First-principles data

Q: What does harmonic transition-state theory on optB88-vdW//rev-vdW-DF2 give for the reaction CH3CH(CH3)OH* → CH3CH(CH2)OH* + H* on Ru(0001) precovered with 1.9 (Cp) per nm² (1.59 nm² cell) (remark: the same calculation in rev-vdW-DF2 missed its lab check on clean surfaces' barriers; may be too fast, as any rise to the separated fragments isn't counted)?
A: The log10 of the rate constant of the forward reaction in s⁻¹ at 200 °C is 4.7, the log10 of the rate constant of the forward reaction in s⁻¹ at 300 °C is 6.0 and the log10 of the rate constant of the forward reaction in s⁻¹ at 400 °C is 6.9.

Task: estimate the HISS result for N on O's site in Cu2O (Pn-3m) (net spin 1 μB at charge 0 and 0 μB at charge -1).
Answer: mass-weighted lattice relaxation ΔQ between the 0 and -1 charge states 2.90 amu^½ Å and largest atomic displacement between the 0 and -1 charge states 0.17 angstrom

Task: estimate the PBEsol ΔSCF on r2SCAN+rVV10 geometries result for a C atom (bonded to H, 2 C and Ru; one of 6 alike) of intact adsorbed Ru(EtCp)2 on structurally distorted (100)-oriented cubic TaN with a bare surface (coverage = 0.65/nm2) (remark: not checked against measurements; the thin slab distorts; the surface is metastable, as it has a lower form; a lower magnetic state wasn't used; partly dissociated, with a bond stretched by over 18%; the slab is probably too thin, so it may be 0.4 eV off; a bond of the surface opens; a charge-transfer final state, so the main line may lie higher).
Answer: core-level C 1s binding-energy shift (relative to C bonded to H, 2 C and Ru in gaseous Ru(EtCp)2, a mean over 6 such atoms, after adding the adsorbate-free surface's work function) -1.85 eV

Q: What does r2SCAN+rVV10 give for rock salt Zn0.67Mg0.33O with Se on 8.33% of the anion sites (0 GPa, Zn32Mg16O44Se4 quasirandom supercell, single configuration)?
A: The Bader charge of Zn (average) is 1.26 e, the Bader charge of Mg (average) is 1.75 e, the Bader charge of O (average) is -1.47 e and the Bader charge of Se (average) is -0.93 e.

Q: What does PBEsol on HSE06 geometries give for Te_P–Si_Ga in zinc-blende GaP (charge +1, spin 1/2, about C3v symmetry, nucleus: Ga with 4 P at 2.35 to 2.37 Å, 3.35 Å from the atom with the most spin, mean of 3 alike) (remark: this charge is never the stable one; the isotropic part lacks core polarization)?
A: The ⁶⁹Ga isotropic hyperfine coupling is 72.6 MHz and the axial hyperfine coupling constant b of ⁶⁹Ga (with A∥ = a + 2b) is 0.97 MHz.

Task: estimate the HSE06-D3//r2SCAN+rVV10 result for hexafluorobutadiene adsorbed on bare hexagonal La2O3(0001) (coverage 0.83 per nm², intact) (remark: not checked against measurements; at best metastable, as a reacted form is lower in r2SCAN+rVV10).
Answer: adsorption energy, negative when adsorption is favourable -1.92 eV

Task: estimate the HSE06 on r2SCAN geometries result for an In atom (bonded to 5 O; 3.99 Å from the defect) at an O vacancy (charge +2; the missing O was bonded to 1 In and 3 Zn; nearest metals Zn at 1.9 Å, Zn at 2.4 Å, Zn at 2.4 Å, In at 2.6 Å and Zn at 3.1 Å) in amorphous In-Ga-Zn oxide (In:Ga:Zn = 2:1:2) (remark: such values missed their lab check, which had only other elements; a learned potential made the glass).
Answer: ¹¹⁵In quadrupolar coupling constant C_Q 394 MHz

Task: estimate the r²SCAN result for Sc_Zr–Cl_O in monoclinic ZrO2 (charge +2, at a 3-fold site of O, C1 symmetry, atom: the defect's Cl, with 1 O, 1 Sc and 2 Zr as neighbours).
Answer: largest eigenvalue of the on-site force-constant matrix (all other atoms held fixed) 16.7 eV/Å², middle eigenvalue of the on-site force-constant matrix with all other atoms held fixed 15.2 eV/Å² and on-site force constant along the softest direction (all other atoms fixed) 6.43 eV/Å²